## EuHf2N3 (P-3m1)
r2SCAN results
computed E_gap: 0.00 eV

## Sc2Zn16Sn (R3m)
r2SCAN results
C11: 157 GPa
C12: 56.5 GPa
C13: 56.8 GPa
C33: 185 GPa
C44: 60.1 GPa
C14: 1.5 GPa

## YNi (Cmcm)
r2SCAN results
lightness (L*): 81
CIELAB a* (+ red, − green): 0.00
CIELAB yellow-blue coordinate b*: 2
C* (CIELAB color): 2

## K2NpS4 (I4/mmm)
r2SCAN+rVV10 results
Np-site μ_spin magnitude (incl. SOC): 1.36 μ_B

## Ca4N8Nb3Zr (R-3m)
r2SCAN results
width of the energy range where the principal components of Re ε differ in sign: 0.13 eV
average interband ε₂ between 800 and 2500 nm: 3.0

## Sc2Ag2C (R-3m)
r2SCAN results
optical absorption per unit volume of a small spherical particle in water between 400 and 700 nm: 25 μm²/μm³
optical absorption per unit volume of a small spherical particle in water between 700 and 1350 nm: 7.5 μm²/μm³

## Hg2MoO3(SeO3) (Pbcm)
r2SCAN + SOC results
Eg (r2SCAN+SOC): 2.35 eV

## AlBa2Ga4Zn3 (P-4m2)
r2SCAN results
electron occupation of the 4p subshell per gallium atom: 2.9
centroid of the occupied Ga 4p PDOS (EF = 0): -2.34 eV
electron occupation of the 3p subshell per aluminum atom: 2.3
centroid of the occupied Al 3p PDOS (EF = 0): -3.33 eV